1. Ta4NbV2 [Cmmm]: TPSS calculated electronic band gap 0.0 eV
2. HfMg₂O₄ [#12], under biaxial strain of -2.25% in the (100) plane, other dimensions fixed: HSE06 calculated electronic band gap 5.7 eV